amorphous InGaZnO4, Zn atom (bonded to 4 O; 2.93 Å from the defect) at interstitial H (charge +1; as a hydroxyl; nearest metals Zn at 2.4 Å, Ga at 2.5 Å, In at 2.8 Å, In at 2.9 Å and Zn at 2.9 Å) by LAK on r²SCAN geometries (remark: such values missed their lab check; a learned potential made the glass; includes a lasting rearrangement of the glass) -> ⁶⁷Zn NMR quadrupolar coupling parameter C_Q 16.3 MHz